First-principles data

We ran PBEsol on the (1 0 0) Cu₂InGaSe₂Te₂ surface (space group C2, No. 5) (8.8 Å film) and found that its ionization potential is 4.7 eV.

We ran PBEsol on LiNi2IO6 (space group R3) and found that its largest spin moment on one atom is 1.328 μB.

We ran LDA on strontium thallium oxide (SrTl₂O₂) (space group R3̄m, No. 166) and found that its hole mass (harmonic mean over directions) is 0.636 m_e.

We ran PBEsol on a (001) surface slab of barium iridium arsenide (BaIrAs₂) (about 11 Å thick (on the ordered crystal's own axes), with Ru for the outermost Ir) and found that its work function is 3.4 eV.

When Rh substituting for Cu in delafossite YCuO2 (space group R-3m) (25% Rh) is calculated with PBEsol+U, the net spin moment of the cell is 2 μB.

We ran HSE06 on the (1 0 1) surface of copper aluminum selenide (CuAlSe₂) (space group P4₂/m, No. 84) (8.3 Å film) and found that its surface energy is 0.4 J/m².

When ZrAgIn₂ intermetallic (space group P4/mmm, No. 123) is calculated with r2SCAN, the density of states within about 0.4 eV of the Fermi level is 0.372 states/eV per atom.

We ran PBEsol on a neutral Sb-on-Ga antisite (site 2 of 3) in In2Ga3AsSb4 (space group Cm) (30-atom cell, from the pure elements) and found that its formation energy is 1.6 eV.

When a Cl atom occupying a N lattice site (Cl_N) (site 2 of 3) in hafnium zirconium nitride (Hf₃Zr₄N₇) (space group R3, No. 146) (1 in 14) is calculated with r2SCAN, the density of states within about 0.4 eV of the Fermi level is 0.333 states/eV per atom.

When TaSn₃S₄Se₄ (space group P2/m, No. 10) is calculated with HSE06+D3(BJ), the density of states within about 0.4 eV of the Fermi level is 0.142 states/eV per atom.

When Ge substituting for As (site 2 of 3) in Ga4AlP2As3 (space group Imm2) (1 in 15) is calculated with PBEsol (remark: doubtful), the substitution energy is 1.5 eV.

We ran r2SCAN on potassium sodium niobium selenide (K₂NaNbSe₄) (space group I4̄2m, No. 121) and found that its mean electron effective mass is 0.87 electron masses.